Calculations on K2MgZnF6 in Fm-3m, no. 225 with DFT (r2SCAN) yield a calculated density of 3.621 g cm⁻³, a ⟨d_NN⟩ of 2.159 Å, a cell parameter a of 8.026 Å, a mean separation ⟨d⟩ between zinc and its 6 closest neighbors of 2.029 Å and a mean separation ⟨d⟩ between magnesium and its 6 closest neighbors of 1.984 Å. Calculations on Ge6S2Te3Se in Cm, no. 8 with DFT (PBEsol) yield a calculated density of 5.702 g cm⁻³, a ⟨d_NN⟩ of 2.631 Å, a cell parameter a of 20.56 Å, a lattice parameter b of 4.005 Å, a c-axis length of 7.205 Å and an angle β between the conventional lattice vectors a and c of 109.2 deg. With DFT (r2SCAN), we obtain for Ca2Pt3Au in R-3m, no. 166 a calculated density of 12.42 g cm⁻³, a ⟨d_NN⟩ of 2.884 Å, a cell parameter a of 5.465 Å, a c-axis length of 13.38 Å and an average distance from the Pt site to its 6 nearest neighbors of 2.732 Å. With DFT (PBEsol), we obtain for HfZr2NbN4 in Pmmm a calculated density of 9.305 g cm⁻³, a ⟨d_NN⟩ of 2.231 Å, a cell parameter a of 3.177 Å, a lattice parameter b of 4.500 Å, a c-axis length of 6.364 Å and an average distance from the Nb site to its 6 nearest neighbors of 2.263 Å. Calculations on Ti2ZnAl3 in R-3m, no. 166 with DFT (r2SCAN) yield a calculated density of 4.337 g cm⁻³, a ⟨d_NN⟩ of 2.662 Å, a cell parameter a of 5.133 Å, a c-axis length of 12.18 Å and an average distance from the Zn site to its 6 nearest neighbors of 2.514 Å. With DFT (r2SCAN), we obtain for FePb2 in P42/mnm, no. 136 (remark: not the ground state) a calculated density of 9.784 g cm⁻³, a ⟨d_NN⟩ of 2.654 Å, a cell parameter a of 6.684 Å, a c-axis length of 3.573 Å and an average distance from the Pb site to its 4 nearest neighbors of 2.925 Å. With DFT (PBEsol), we obtain for Zn2Sn2Bi3As in C2 a calculated density of 7.040 g cm⁻³, a ⟨d_NN⟩ of 2.595 Å, a cell parameter a of 14.10 Å, a lattice parameter b of 6.337 Å, a c-axis length of 6.273 Å and an angle β between the conventional lattice vectors a and c of 115.8 deg. With DFT (r2SCAN), we obtain for Ti2Se in P63/mmc a calculated density of 5.513 g cm⁻³, a ⟨d_NN⟩ of 2.592 Å, a cell parameter a of 3.284 Å, a c-axis length of 11.27 Å and an average distance from the Ti site to its 3 nearest neighbors of 2.592 Å. With DFT (PBEsol), we obtain for Ag2Sb in C2/c, no. 15 a calculated density of 9.495 g cm⁻³, a ⟨d_NN⟩ of 2.922 Å, a cell parameter a of 9.214 Å, a lattice parameter b of 4.982 Å, a c-axis length of 6.878 Å and an angle β between the conventional lattice vectors a and c of 131.6 deg. With DFT (r2SCAN), we obtain for AgNi7 in P4/mmm, no. 123 a calculated density of 9.467 g cm⁻³, a ⟨d_NN⟩ of 2.452 Å, a cell parameter a of 2.536 Å and an average distance from the Ni site to its 12 nearest neighbors of 2.505 Å. With DFT (r2SCAN), we obtain for LiAlI4 in I-4, no. 82 a calculated density of 3.646 g cm⁻³, a ⟨d_NN⟩ of 2.594 Å, a cell parameter a of 6.527 Å and an average distance from the Li site to its 4 nearest neighbors of 2.785 Å. With DFT (PBEsol), we obtain for W4TaN5 in P-6m2, no. 187 a calculated density of 16.11 g cm⁻³, a ⟨d_NN⟩ of 2.178 Å, a cell parameter a of 2.861 Å, a c-axis length of 14.35 Å and an average distance from the Ta site to its 6 nearest neighbors of 2.199 Å. With r²SCAN+D3(BJ), we obtain for MgAl2Te4 in R-3m, no. 166 a calculated density of 4.532 g cm⁻³, a ⟨d_NN⟩ of 2.619 Å, a cell parameter a of 4.211 Å, a c-axis length of 42.13 Å and an average distance from the Te site to its first coordination shell of 2.654 Å. With hybrid DFT (HSE06), we obtain for spinel ZnGa2O4 in Fd-3m (-1.5% uniaxial strain along [110]) a calculated density of 6.204 g cm⁻³, a ⟨d_NN⟩ of 1.974 Å, a d_min(Ga–first shell) of 1.979 Å, a longest Ga–neighbour distance in the first coordination sphere of 1.999 Å and a mean transverse normal strain of 0.441 %. In experiments on unstrained ZnGa2O4 (Fd-3m), the density is 6.1544 g/cm³. Calculations on GaAl3N2As2 in P3m1 with DFT (r2SCAN) yield a calculated density of 4.186 g cm⁻³, a ⟨d_NN⟩ of 2.092 Å, a cell parameter a of 3.576 Å, a c-axis length of 11.77 Å and an average distance from the As site to its 4 nearest neighbors of 2.358 Å. Calculations on Pb2BiInS5 in Cmc21 with hybrid DFT (HSE06) yield a calculated density of 6.441 g cm⁻³, a ⟨d_NN⟩ of 2.606 Å, a cell parameter a of 4.049 Å, a lattice parameter b of 18.54 Å, a c-axis length of 12.34 Å and an average distance from the Pb site to its 8 nearest neighbors of 3.213 Å.